We ran r2SCAN+U+rVV10 on VPbCaCl6 [P-31c] and found that its minimum V–Cl interatomic distance is 2.50 angstrom, its minimum Ca–Cl interatomic distance is 2.71 angstrom and its minimum Pb–Cl interatomic distance is 2.89 angstrom.
We ran r2SCAN+rVV10 on NpAc3Rb3Se8 [R-3m] and found that its V_zz at the Rb nucleus is -3.40 ×10²¹ V/m², its asymmetry parameter η of the Rb EFG tensor is 0.06, its absolute value of the nuclear quadrupole coupling constant of rubidium is 11.0 MHz, its highest Rb NQR frequency is 5.48 MHz, its V_zz at the Ac nucleus is 15.7 ×10²¹ V/m² and its asymmetry parameter η of the Ac EFG tensor is 0.35.
When Li4MnSbO6 [C2] is calculated with r2SCAN+U, the magnitude of the Mn spin magnetic moment with spin-orbit coupling is 3.34 μB.
We ran r²SCAN on the 151Eu Mössbauer resonance in Au5Eu [P6/mmm] and found that its chemical isomer shift of europium with respect to EuF3 is -10.4 mm/s, its nuclear quadrupole coupling constant of europium is 15.04 mm/s, its V_zz at the Eu nucleus is 12.0 ×10²¹ V/m² and its asymmetry parameter η of the Eu EFG tensor is 0.00.